Simulation summary

| formula | symmetry | theory | static relative permittivity |
|---|---|---|---|
| Ba2InF7 | P21/c | r2SCAN meta-GGA | 8.3 |